LiMn3Co4O12 (Im-3) by r²SCAN → net spin moment 0.90 μB per atom
Ru4Pb3Si (R3) by r²SCAN → E_form 0.31 eV atom⁻¹
BaGaBO3F2 (P-62c) by SevenNet-0 (machine-learned potential) → E_form -2.82 eV atom⁻¹
Cs4PbCl6 (R-3c) by PBE → volume per atom 40.0 Å³ per atom